Calculated properties

## CdSbI in #11
SevenNet-0+D3(BJ) (machine-learned potential) results
remark: doubtful: the cell is unstable against strain in DFT
bulk modulus: 19 GPa

## BaCu2FeS4 in #121
SevenNet-0 (machine-learned potential) results
bulk modulus: 53 GPa

## IrGa2 in Fm-3m
PET-MAD-S 1.6 (machine-learned potential) results
bulk modulus: 140 GPa

## Y4Pd3Pt in #123
MACE-MPA-0 (machine-learned potential) results
bulk modulus: 85 GPa

## Ti2IrAl5 in #12
PET-OMat-S (machine-learned potential) results
bulk modulus: 126 GPa

## MgCdS2 in P-4m2
SevenNet-0 (machine-learned potential) results
bulk modulus: 54 GPa

## SnSb4Se7 in #164
BEEF-vdW results
bulk modulus: 16 GPa

## Sc6In2N in #225
PBEsol results
bulk modulus: 81 GPa

## Sc2FeSn4Ge2 in #139
PBEsol results
bulk modulus: 82 GPa

## NiAs-type CrS, on the lattice of TiS
r2SCAN results
bulk modulus: 23 GPa

## Gd3O in #182
SevenNet-l3i5 (machine-learned potential) results
bulk modulus: 85 GPa

## Ta6InBi in #200
PET-MAD-S 1.6 (machine-learned potential) results
remark: doubtful: the cell is unstable against strain in DFT
bulk modulus: 161 GPa